Calculated properties

the gas-phase abstraction Cu(iPr-amd) + Cl → Cu(CH3CH(CH3)NC(CH2)NCH(CH3)CH3) + HCl, iPr-amd: N,N'-diisopropylacetamidinate by ωB97M-V//ωB97X-D3(BJ) (remark: this method missed its lab check on transition metals' reaction enthalpies) => Δ_rH(298 K) -26.8 kJ mol⁻¹, Gibbs free energy change for the reaction at 100 °C and 1 bar -35.2 kJ mol⁻¹, Gibbs free energy change for the reaction at 200 °C and 1 bar -37.7 kJ mol⁻¹, Gibbs free energy change for the reaction at 300 °C and 1 bar -40.3 kJ mol⁻¹, Gibbs free energy change for the reaction at 400 °C and 1 bar -43.0 kJ mol⁻¹
In vacancy in the interface region of HfO2 on In-terminated InAs(001), 3.5 Å into the InAs from interface 2, the lower cation-terminated (001) face of InAs against HfO2, at a site bonded to 4 As by HSE06 (remark: one site in one model) => total spin moment in charge state -3 0.00 μ_B, shortest distance between As atoms on opposite sides of the vacancy, charge state -3 3.55 Å
aluminum nitride, Ni replacing Al (Ni_{Al}), charge -2, spin 1/2, about Cs symmetry, nucleus: Ni with 4 N at 2.06 to 2.18 Å, part of the defect and with the most spin by PBEsol on HSE06 geometries (remark: transition-metal guests' couplings missed their lab check; the orbital term is left out, and may be large) => axial nickel-61 hyperfine coupling constant b (convention A∥ = a + 2b) -72.2 MHz
non-crystalline In-Zn oxide of metal composition In:Zn = 2:1, In atom (bonded to 5 O; to 6 O without the defect; 1.93 Å from the defect) at an O vacancy with one H 3.3 Å away (charge -1; as H on metal; the missing O was bonded to 3 In and 1 Zn; the metals nearest to the vacant site are In at 1.8 Å, In at 1.9 Å, In at 2.0 Å, In at 3.4 Å and In at 3.5 Å) by HSE06 on r2SCAN geometries (remark: such values missed their lab check, which had only other elements; a learned potential made the glass; metals trap two of the electrons, and in HSE06 such forms are almost never as stable as charge +1) => ¹¹⁵In nuclear quadrupole coupling constant (C_Q) 160 MHz
Sc-terminated ScSi(010) with one Si atom 0.4 Å below the surface replaced by P, axes c < a < b by BEEF-vdW on rescaled rev-vdW-DF2 geometries (remark: the same calculation in rev-vdW-DF2 missed its lab check on pure metals; reference state: run without spin, though it may be magnetic) => ΔE_seg (this site minus the equivalent site at 5.4 Å depth) 0.08 eV
clean Ta(110), C atom (in CH3In; bonded to 3 H and In) of reacted InMe3 (split into CH3In (on Ta) and 2 × CH3 (on Ta)), coverage 0.81 per nm² by PBEsol ΔSCF on r2SCAN+rVV10 geometries (remark: its lab check passed, but had no case like this; other products may be lower; a charge-transfer final state, so the main line may lie higher) => C 1s binding energy (referenced to the Fermi level, calibrated to one measured line) 283.76 eV
monoclinic hafnia in P21/c, no. 14, Si replacing Hf neighboring Nb replacing Hf (Si_{Hf}–Nb_{Hf}), net spin 0 μB at charge +1 and 1 μB at charge 0 by HSE06 (remark: such values missed their lab check) => Franck–Condon relaxation energy in charge state +1 after a vertical transition from charge state 0 0.92 eV, Huang-Rhys parameter for charge state +1, from the relaxed geometry of charge state 0 16, effective phonon energy ħΩ in charge state +1, along the +1/0 configuration coordinate 53 meV, Franck–Condon relaxation energy in charge state 0 after a vertical transition from charge state +1 0.91 eV, Huang-Rhys parameter for charge state 0, from the relaxed geometry of charge state +1 16, effective phonon energy ħΩ in charge state 0, along the +1/0 configuration coordinate 51 meV
reaction Pt(CH2CHCH2)2(g) + O3(g) → Pt(s) + 2 CH2CCH2(g) + O2(g) + H2O(g) by ωB97M-V with measured sublimation enthalpies (remark: this method missed its lab check) => ΔH_r at 298 K -3.16 eV